Simulation summary

interstitial H in amorphous InGaZnO4 of low density (5.53 g/cm³), 168-atom sample no. 1
functional: DD-PBE0
remark: a learned potential made the glass; not checked against measurements
thermodynamic transition level (+1/-1) below E$_C$ (most favorable site per charge state, only hydride configurations at q = -1): -0.33 eV
thermodynamic (+1/-1) level measured downwards from the conduction band minimum, with the site optimized separately for each charge state: 0.09 eV